## Cu2Mg3Rh in #123, (110) face, 6.6 Å film
hybrid DFT (HSE06) results
calculated bandgap energy: 0.00 eV

## AuI in #12, free-standing 2D crystal, 1 layer
HSE06+D3(BJ) results
calculated bandgap energy: 2.71 eV

## Cd8S3SeTe4 in #6
PBEsol0 results
calculated bandgap energy: 1.39 eV

## half-Heusler RuSbZr, (110) face, 6.6 Å film
HISS results
calculated bandgap energy: 0.00 eV

## Cu2O6Pb3Sr in #5
DFT (r2SCAN) results
remark: doubtful: the cells may be in different spin or electronic states, so their differences needn't come from the stated change
calculated bandgap energy: 0.69 eV

## Ba5Zn4Ga in P4/mmm, (110) surface, 11.3 Å film
HISS results
calculated bandgap energy: 0.00 eV

## CuGa4Y5 in #123, (101) face, 13.7 Å film
HISS results
calculated bandgap energy: 0.00 eV

## CdSiP2 in I-42d
WC results
calculated bandgap energy: 1.25 eV
measured: band gap = 2.2 eV

## Fe4ScSi2 in #136, (001) face, 7.4 Å film
HISS results
calculated bandgap energy: 0.00 eV

## CuMoO4 in #63, (110) face, 14.4 Å film
hybrid DFT (HSE06) results
calculated bandgap energy: 1.94 eV

## AgAl3 in #129, (100) face, 5.7 Å film
DFT-PBEsol results
calculated bandgap energy: 0.00 eV

## LaNi2SbN in Cmcm, (100) surface, 3.8 Å film
hybrid DFT (HSE06) results
calculated bandgap energy: 0.00 eV